DFT results

At the DFT-HSE06 level, an O vacancy near the interface of the (001) face of monoclinic HfO2 on amorphous SiO2 (0.5 Å into the monoclinic HfO2 from interface 2, at a site bonded to 2 Hf + 1 Si) (remark: one site in one model; includes a wider rearrangement of the stack; this method missed its lab check; includes rebonding) shows an unrelaxed (vertical) level for charge +2→+1, measured up from the VBM of monoclinic HfO2 of 5.31 eV, a lattice relaxation energy following the vertical +2 → +1 transition of 2.12 eV, an unrelaxed (vertical) level for charge +1→+2, measured up from the VBM of monoclinic HfO2 of 0.45 eV, a lattice relaxation energy following the vertical +1 → +2 transition of 2.75 eV and a mass-weighted structural difference between the equilibrium geometries in charge states +2 and +1 of 17.8 amu^½ Å.